Computed values

Cs8N2BrCl [F-43m, #216]
functional: MACE-MPA-0 (machine-learned potential)
remark: doubtful: the cell and its end members may not have kept one structure
ΔH_mix relative to Cs4NBr (P-43m) and Cs4NCl (P-43m): 3.298 meV/atom